{"compound": "Ba2Sr2Ag4Sb3As", "space_group": "Cm", "method": "r2SCAN", "ΔE_f [eV atom⁻¹]": -0.91}
{"compound": "Mg3Te2S", "space_group": "Cm", "method": "LDA", "remark": "doubtful: it includes the strain energy of another functional's geometry", "ΔE_f [eV atom⁻¹]": -0.94}
{"compound": "Y3Ir2Cu", "space_group": "P4/mmm", "method": "r2SCAN+D3(BJ)-ATM", "remark": "doubtful", "density of states N(E) averaged over approximately E_F ± 0.2 eV [states/eV per atom]": 0.491}
{"compound": "TiCoGe", "space_group": "P-62m", "system": "+3.6% biaxial strain in the (0001) plane", "method": "rVV10", "remark": "doubtful: the average over energy may be far from the value at the Fermi level itself, and can even change the other way", "density of states N(E) averaged over approximately E_F ± 0.2 eV [states/eV per atom]": 0.884}
{"compound": "Ni2CuAl", "space_group": "P4/mmm", "method": "HSE03", "density of states N(E) averaged over approximately E_F ± 0.2 eV [states/eV per atom]": 0.194, "mean Fermi speed [10⁵ m/s]": 5.924}
{"compound": "Sn2BiSbTe5", "space_group": "R3m", "method": "LAK", "theoretical electronic band gap [eV]": 0.00}
{"compound": "Ca2AuAs", "space_group": "Fm-3m", "method": "PET-OMAD-S (machine-learned potential)", "volume [Å3/atom]": 22.8}
{"compound": "Al6Si5", "space_group": "R-3c", "method": "r2SCAN", "remark": "without LO-TO splitting", "maximum zone-center phonon frequency (no LO-TO splitting) [cm^-1]": 427}